HSE06+D3 predicts that SnTeS4 in P2/m (+1.5% shear strain between [100] and [010]) (remark: doubtful) has a hole mass (harmonic mean over directions) of 0.643 m_e.

SevenNet-0 (machine-learned potential) predicts that tetragonal intermetallic Sc2PtAl4Pb2 in I4/mmm, #139 (remark: without LO-TO splitting) has a highest zone-center phonon of 345 cm⁻¹.

optB88-vdW gives Hf4CN3 in C2/c (+4.5% shear strain between [010] and [100]) a density of states within about 0.4 eV of the Fermi level of 0.263 states/eV per atom.

PBEsol predicts that rhombohedral lithium copper bromide Li4CuBr5 in R3m, #160 (uniaxially strained by +1% along [11-20]) has an electron effective mass of 0.33 electron masses.

MACE-MPA-0 (machine-learned potential) predicts that hexagonal Zr4AgC2Bi in P-6m2, #187 has a shear modulus (Hill average) of 48.25 GPa, a Young's modulus (Hill average) of 127.4 GPa, an elastic constant C11 of 198.3 GPa, an elastic constant C12 of 89.65 GPa, an elastic constant C13 of 77.43 GPa and an elastic constant C33 of 177.8 GPa.

PBEsol predicts that orthorhombic gallium(III) telluride in Fddd, #70 has a theoretical band gap of 0.0 eV. Experimentally, Ga2Te3 (sphalerite, F-43m) has a band gap of 1.35 eV (298 K).

HISS+SOC gives Hf3Ti3CoSeS in P-6 (-0.8% biaxial strain in the (0001) plane) a theoretical band gap of 0.0 eV.

LDA gives SrCd6ZnAg3 in Amm2 (at 6 GPa) a density of states within about 0.4 eV of the Fermi level of 0.386 states/eV per atom.